Task: estimate the DFT (PBEsol) result for Lu2SbBi in R-3m.
Answer: DOS near EF (about ±0.2 eV) 0.156 states/eV per atom and average band velocity magnitude at EF 7.536 10⁵ m/s

Q: What does DFT (PBE) give for tetragonal Ti2TaC2N in I4mm, no. 107?
A: The DOS near EF (about ±0.2 eV) is 0.342 states/eV per atom.

Task: estimate the optB88-vdW result for trigonal SrCu2As2 in P-3m1, no. 164 (+2.4% biaxial strain in (0001), no Poisson relaxation).
Answer: DOS near EF (about ±0.2 eV) 0.747 states/eV per atom

Task: estimate the DFT (r2SCAN) result for cubic Li2AgSn in Fm-3m, no. 225.
Answer: DOS near EF (about ±0.2 eV) 0.278 states/eV per atom and average band velocity magnitude at EF 10.99 10⁵ m/s

Q: What does DFT (PBE) give for tetragonal Na4AuTl3 in P-4m2, no. 115?
A: The DOS near EF (about ±0.2 eV) is 0.373 states/eV per atom.

Q: What does DFT (PBE) give for A15 Ti3Ir (under uniaxial strain of -0.8% in the [111] direction)?
A: The DOS near EF (about ±0.2 eV) is 1.364 states/eV per atom, the E(ε) − E(0) is -0.363 meV per atom and the applied uniaxial stress (σ > 0 for tension) is 0.452 GPa.

Task: estimate the RPBE result for tetragonal MoTiN2 in P4/mmm, no. 123.
Answer: DOS near EF (about ±0.2 eV) 0.625 states/eV per atom and average band velocity magnitude at EF 5.190 10⁵ m/s

Q: What does DFT (LDA) give for monoclinic Pt2GeSi in P2_1/m, no. 11 (shear strain of +1.12% between the [010] and [001] directions)?
A: The DOS near EF (about ±0.2 eV) is 0.266 states/eV per atom.

Q: What does DFT (PBEsol) give for orthorhombic Au3CuNi2Sn2 in Amm2, no. 38 (-3.6% uniaxial deformation along [100], cell otherwise fixed)?
A: The DOS near EF (about ±0.2 eV) is 0.465 states/eV per atom, the E(ε) − E(0) is 14.71 meV per atom and the applied uniaxial stress (σ > 0 for tension) is -8.442 GPa.

Task: estimate the RPBE result for tetragonal Rh6GeSi in P4/mmm, no. 123.
Answer: DOS near EF (about ±0.2 eV) 1.153 states/eV per atom

Q: What does SCAN give for L10 AuAg in P4/mmm, no. 123?
A: The DOS near EF (about ±0.2 eV) is 0.287 states/eV per atom and the average band velocity magnitude at EF is 12.43 10⁵ m/s.

Task: estimate the DFT (r2SCAN) result for L10 NiPt.
Answer: DOS near EF (about ±0.2 eV) 1.387 states/eV per atom and average band velocity magnitude at EF 3.819 10⁵ m/s

Task: estimate the DFT (PBE) result for tetragonal Fe4CoPt3 in I4/mmm, no. 139 (-1.2% isotropic strain within the (001) plane).
Answer: DOS near EF (about ±0.2 eV) 0.802 states/eV per atom, spin polarisation in the vicinity of the Fermi level -58.88 %, largest local spin magnetic moment μ_spin 2.808 μ_B and average in-plane stress (tensile positive) -3.230 GPa

Q: What does DFT (PBEsol) give for CoAuC4 in R-3m (on the lattice of CoNiC4)?
A: The DOS near EF (about ±0.2 eV) is 0.249 states/eV per atom.

Task: estimate the SCAN result for MoReSe4 in Cm (-3.6% uniaxial strain along [100]).
Answer: DOS near EF (about ±0.2 eV) 0.415 states/eV per atom

Task: estimate the DFT (PBEsol) result for In4GaAsSb4 in R-3m.
Answer: DOS near EF (about ±0.2 eV) 0.583 states/eV per atom